Calculated properties

orthorhombic Ta₂RuPt (Cmmm), +1.6% uniaxial strain along [001] by r2SCAN -> lattice constant a 7.540 Å, lattice constant b 8.066 Å, lattice constant c 4.240 Å, density 16.95 g/cm³, mean distance to the nearest neighbour 2.733 Å, shortest distance from Pt to its first shell of neighbours 2.760 Å
orthorhombic ordered SnAs₀.₅P₀.₅ (Amm2) by PET-MAD-S 1.6 (machine-learned potential) -> bulk modulus 62 GPa
tetragonal Na₂TlSbO₄ (I-42m) by SevenNet-l3i5 (machine-learned potential) -> formation energy -1.39 eV/atom
HgZn5S5Se (P3m1) by PET-MAD-S 1.6 (machine-learned potential) -> volume 21.1 Å³/atom
monoclinic WMo₂CrC₄ (Cm) by r2SCAN -> formation energy -0.09 eV/atom
tetragonal Sc₄O₃ (I4/mmm) by MACE-MPA-0 (machine-learned potential) -> elastic constant C44 111.5 GPa, Poisson's ratio (Hill average) 0.263, longitudinal speed of sound in a polycrystal 8.314 km/s, transverse speed of sound in a polycrystal 4.714 km/s, elastic Debye temperature 660.6 K
rhombohedral Ag₂SnCl₆ (R-3), -2% biaxial strain in the (0001) plane by r2SCAN+D3(BJ) -> mean electron effective mass 0.60 m_e
In5AlGa2PAs7 (Pm), -4.5% biaxial strain in the (100) plane by GW (G0W0@HSE06) -> computed smallest direct gap 0.864 eV
Ag7Cu (Fm-3m) by GFN1-xTB (tight binding) -> longitudinal speed of sound in a polycrystal 3.881 km/s, transverse speed of sound in a polycrystal 1.574 km/s, elastic Debye temperature 201.1 K
Ag3NO3Se (R3c), +1% uniaxial strain along [1-100] by r2SCAN -> lattice constant a 8.507 Å, lattice constant c 11.54 Å, density 6.455 g/cm³, mean distance to the nearest neighbour 1.866 Å, shortest distance from Ag to its first shell of neighbours 2.149 Å, longest distance from Ag to its first shell of neighbours 2.184 Å; vs experimental value: unstrained Ag3NO3Se (α, R3c): a = 8.462, c = 11.372 Å
orthorhombic Lu₂ZnSi₂ (Immm) by PET-OMat-S (machine-learned potential) -> shear modulus (Hill average) 57.42 GPa, Young's modulus (Hill average) 141.3 GPa, Poisson's ratio (Hill average) 0.231, longitudinal speed of sound in a polycrystal 4.476 km/s, transverse speed of sound in a polycrystal 2.649 km/s, elastic Debye temperature 326.6 K
monoclinic CdHgZn₂Te₄ (Pm) by evGW@r2SCAN -> computed band gap 1.64 eV
cubic Au₃Si (Pm-3m) by PBEsol -> density of states within about 0.2 eV of the Fermi level 0.364 states/eV per atom, mean Fermi velocity 7.906 10⁵ m/s, shear modulus (Hill average) 7.74 GPa, Young's modulus (Hill average) 22.84 GPa, elastic constant C11 162.7 GPa, elastic constant C12 141.8 GPa
CrNi6Sb (P4/mmm), +0.8% uniaxial strain along [110] by r2SCAN -> net magnetic moment 0.35 μB/atom
BiSbTe (Pnma) by vdW-DF2 -> bulk modulus 16 GPa
cubic YIn₃N₄ (Pm-3m) by PBEsol -> volume 13.0 Å³/atom
Sc2WMo (P4mm) by PBEsol -> volume 19.1 Å³/atom
Co4Cu3Pd (P-6m2) by PBEsol -> computed band gap 0.00 eV
LiScNiSi (F-43m) by PBEsol -> hole mass (harmonic mean over directions) 0.430 m_e, shear modulus (Hill average) 82.60 GPa, Young's modulus (Hill average) 201.5 GPa, elastic constant C11 206.6 GPa, elastic constant C12 76.37 GPa
wurtzite-derived Zn₂PN₃, -1.2% uniaxial strain along [100] by GLLB-SC -> hole mass (harmonic mean over directions) 0.812 m_e
monoclinic MgLa₂FeO₆ (C2/m), at 4 GPa by PBEsol -> net magnetic moment 0.20 μB/atom
Ce2PdIn8 (P4/mmm), at 4 GPa by r2SCAN -> net magnetic moment 0.17 μB/atom
hexagonal Ti₄SnSiC₂ (P-6m2), +1% uniaxial strain along [11-20], other dimensions held by r2SCAN+D3(BJ)-ATM -> density of states within about 0.2 eV of the Fermi level 0.393 states/eV per atom, energy relative to the unstrained cell 1.244 meV/atom, uniaxial stress, positive in tension 2.942 GPa
monoclinic C₃H₉ClSi (P2₁/m), at 1.5 GPa by HSE06+BSE -> binding energy of the lowest direct exciton 1.558 eV, energy of the lowest bright exciton 6.575 eV, refractive index at 589 nm with excitons 1.737